Computed values

formula	system	functional	remark	result
clean Si0.5Ge0.5(100)-p(2×2) with buckled dimers	surface Si atom (bonded to Si and 2 Ge, and to Cl of the adsorbate; 0.6 Å below the adsorbate-free surface's top heavy atom) beside intact adsorbed AlMe2Cl, areal coverage of 0.82 per square nanometer	PBEsol ΔSCF on r2SCAN+rVV10 geometries	its lab check passed, but had no case like this; one random arrangement of the alloy; at best metastable, as a reacted form is lower	Si 2p3/2 core-level binding energy (CLBE, from the surface's pre-adsorption vacuum level, aligned to one measured peak) 104.87 eV; Si 2p3/2 binding energy shift relative to the substrate peak 0.58 eV
monoclinic Ga2O3	Be dopant on a Ga site (Be_Ga), charge 0, spin 1/2, on the Ga site with 4 O at a mean 1.84 Å, about Cs symmetry, nucleus: Ga with 4 O at 1.83 to 1.87 Å, 3.36 Å from the atom with the most spin, mean of 2 alike	r2SCAN on HSE06 geometries	the isotropic part lacks core polarization; in a test radical the isotropic part was over 25% off the all-electron value	⁶⁹Ga isotropic hyperfine coupling -6.34 MHz; dipolar hyperfine coupling T(⁶⁹Ga) (A∥ = A_iso + 2T) 0.39 MHz
surface reaction cyclo[CH(O)CHCHCHCHCH](ads) → C6H6(ads) + O(ads) on Ir(100)	-	optB88-vdW//rev-vdW-DF2	the same calculation in rev-vdW-DF2 missed its lab check	reaction barrier measured from the adsorbed reactant 0.24 eV
wurtzite GaN	complex formed by an As dopant on a N site and a Ca dopant on a Ga site (As_N–Ca_Ga), charge +3, atom: As with 2 N at 1.89 to 2.18 Å, 1 Ga at 2.39 Å and 1 Ca at 2.62 Å, part of the defect	HSE06 ΔSCF on r2SCAN geometries	such values missed their lab check	As 3d core-level binding energy shift relative to substitutional As on the Ga site in charge state +2 -1.70 eV